Simulation summary

Formula	Case	Method	Kinetic energy of the SiH3 along the normal (at 9.19 fs) [eV]	Kinetic energy of the SiH3 along the normal (at 19.71 fs) [eV]	Kinetic energy of the SiH3 along the normal (at 31.65 fs) [eV]	Kinetic energy of the SiH3 along the normal (at 44.49 fs) [eV]	Kinetic energy of the SiH3 along the normal (at 62.03 fs) [eV]	Kinetic energy of the SiH3 along the normal (at 84.03 fs) [eV]
Si(110):H (one H per top Si atom) plus 6.4 nm⁻² of extra H	recoil ejection of SiH3 from the surface, kick along the outward normal to the group SiH3 as a whole, which has 1 Si-Si bond to the surface and whose Si lies 1.36 Å below the highest atom, 1.25 nm² cell at 0 K, one trajectory after a recoil of 5.11 eV	r2SCAN molecular dynamics	4.60	3.58	2.57	1.76	1.09	0.70